Simulation summary

trigonal SeSnTi [P3m1], In_Sn, with 25% indium / DFT-PBEsol / lattice constant a: 3.341 Å / lattice constant c: 6.294 Å / mean distance from the doped site to its 12 nearest neighbours: 3.195 Å / change in volume per atom: -0.200 %
rhombohedral AgInLi4Sn2 [R-3m], Zn_Ag, substitution level 1/4 / DFT-PBEsol / lattice constant a: 4.641 Å / lattice constant c: 22.79 Å / mean distance from the doped site to its 8 nearest neighbours: 2.816 Å / change in volume per atom: -0.031 %
orthorhombic HfSi6Ta2 [C222], (001) surface, 19.9 Å thick film / DFT-PBE / work function: 4.15 eV
rhombohedral ordered Ge0.1Si0.9 [R3m], Al_Si (site 9 of 9), substitution level 1/36 / DFT (LDA) / substitution energy: 0.93 eV